crystal & symmetry & case & method & result & experiment \\
\hline
TiIrPd2Si4 & Pm & +2% biaxial strain in the (001) plane & DFT-PBEsol & longest distance from Ti to its first shell of neighbours 2.541 Å; strain normal to the (001) plane -2.251 % & - \\
ordered W₀.₅Mo₀.₅S₂ & - & 2D sheet, ε_biax = +1% in plane & DFT-HSE06 & electron affinity 4.29 eV & - \\
bct tin & I4/mmm, no. 139 & biaxially strained by -2.4% in the (110) plane & DFT-r2SCAN & strain normal to the (110) plane 3.804 % & - \\
trigonal HgZn₅Se₂Te₄ & P3m1, no. 156 & - & PET-MAD-S 1.6 (machine-learned potential) & volume 27.6 Å³/atom & - \\
CoFe & Imma & - & DFT-PBEsol & density of states within about 0.4 eV of the Fermi level 1.216 states/eV per atom; spin polarisation near the Fermi level -47.95 %; largest spin moment on one atom 2.572 μB & CoFe (CuZn type, Pm-3m): ordered moment 3 μB (for Fe, ordered state) \\
monoclinic ordered Sc₀.₂₅Al₀.₇₅N & Cm, no. 8 & - & GLLB-SC & calculated band gap 5.77 eV & - \\
trigonal ordered TiS₀.₅SeTe₀.₅ & P3m1, no. 156 & biaxially strained by -3% in the (0001) plane & optB88-vdW & calculated band gap 0.00 eV & - \\
trigonal ordered Ga₀.₅Al₀.₅Sb & P3m1, no. 156 & biaxially strained by +2% in the (112̄0) plane & MACE-MPA-0 (machine-learned potential) & lowest optical phonon at the zone centre (negative if imaginary) 51.38 cm⁻¹ & - \\